{"formula": "Pb4CdTe5", "sg": "C2/m", "case": "on the lattice of Pb4ZnTe5", "xc": "HSE06", "computed minimum vertical band gap [eV]": 1.453}
{"formula": "K₂HgSe₂", "sg": "No. 12", "xc": "HSE06", "electron effective mass m* [m_e]": 0.38}
{"formula": "Mg₇Se₅Te₂", "sg": "No. 160", "case": "-1% uniaxial strain along [11-20]", "xc": "PBEsol", "orientationally averaged effective hole mass (harmonic average) [m_e]": 0.501, "strain energy [meV/atom]": 0.374, "uniaxial stress σ (positive in tension) [GPa]": -0.415}
{"formula": "Ba₂Pt₂Au₂BiAsSb₂", "sg": "No. 6", "xc": "SOGGA11", "ΔE_f [eV/atom]": -0.7}
{"formula": "Pb₅Se₃Te₂", "sg": "No. 12", "case": "at 1.5 GPa", "xc": "PBEsol", "atomic volume [Å³ per atom]": 29}
{"formula": "MnRh₃O₈", "sg": "No. 166", "xc": "PBEsol+DMFT", "largest lasting magnetic moment of any d shell in the paramagnetic regime [μB]": 2.966, "instantaneous d-shell moment (maximum over sites) [μB]": 3.180}
{"formula": "Pb₃MgS₄", "sg": "No. 65", "xc": "evGW0@PBEsol", "onset energy of strong light absorption (abs. coeff. 10/μm) [eV]": 2.317, "optical reflectance for 589 nm light [%]": 35.45, "optical constant n at 589 nm": 3.923, "extinction coefficient κ (λ = 589 nm)": 0.274, "optical constant n at 193 nm": 1.006, "extinction coefficient κ (λ = 193 nm)": 1.841}
{"formula": "Cd₆MgZnS₆Se₂", "sg": "No. 42", "xc": "HSE06", "computed minimum vertical band gap [eV]": 2.155}
{"formula": "CSe₂", "sg": "No. 136", "xc": "r²SCAN+rVV10+SOC", "computed minimum vertical band gap [eV]": 2.392}
{"formula": "HfSi3C4", "sg": "Amm2", "case": "Imm2 order with 42% unlike pairs", "xc": "GFN1-xTB (tight binding)", "energy relative to the ordered Amm2 structure [meV/atom]": 0.004}
{"formula": "Cr₃Si", "sg": "No. 225", "xc": "optB86b-vdW", "lowest optical phonon frequency at Γ (imaginary shown as negative) [cm⁻¹]": 178.6}
{"formula": "Mo5Ni4", "sg": "I4/mmm", "case": "-1% uniaxial strain along [110]", "xc": "r²SCAN", "mean lateral strain ε_lat [%]": 0.413}